Simulation summary

Within a learned potential, quasi-harmonic to first order, on a structure that the potential relaxed and DFT didn't, S7 Sc3 Ta1 in Cccm is found to have a mean linear thermal expansion at 300 K by a learned potential of 10.9 10⁻⁶/K, a mean linear thermal expansion from 300 to 1000 K by a learned potential of 11.7 10⁻⁶/K, a mean Grüneisen parameter at 300 K by a learned potential of 0.81, a thermal pressure coefficient at 300 K by a learned potential of 1.20 MPa/K, a thermal expansion along a at 300 K by a learned potential of 14.5 10⁻⁶/K and a thermal expansion along b at 300 K by a learned potential of 8.5 10⁻⁶/K.
Ca3 Nb2 O12 Ta4 in Cmm2 was studied in r2SCAN meta-GGA, where its shear modulus equals 92 GPa and its Young's modulus equals 234 GPa.
CrB4 in Immm was studied in Meep, on r2SCAN, where its wire-grid extinction ratio at 365 nm equals 41.8 dB and its wire-grid transmittance at 365 nm equals 62 %.
In1 O1 in I4/mmm was studied in r2SCAN meta-GGA, where its volume equals 18.2 Å³ per atom.